crystal; system; functional; remark; n_s(defect) − n_s(no defect) within the same atom's sphere
amorphous InGaZnO4 (cooled at 270 K/ps); "In atom (with a share of the trapped electrons; neighbours O at 2.10, 2.13, 2.31 and 2.34 Å; nearest metal Zn at 2.85 Å; 2.83 Å from the defect) at interstitial H (charge -1; as a hydroxyl; nearest metals Zn at 2.5 Å, Ga at 2.6 Å, Zn at 2.6 Å, Ga at 2.8 Å and In at 2.8 Å)"; r²SCAN; "a learned potential made the glass; it may ionize in a larger cell; metals trap two of the electrons, and in HSE06 such forms are almost never as stable as charge +1"; 0.16